Formula; Symmetry; Theory; Modulus of elasticity in shear [GPa]; Elastic modulus (E) [GPa]; Negative ratio of transverse to axial strain; Volumetric mass density [g cm⁻³]; Bulk modulus of elasticity [GPa]; Universal elastic anisotropy index
Sr4N2IBr; R-3m; r2SCAN+rVV10; 31.1; 77.4; 0.24; 4.79; 50.4; 0.24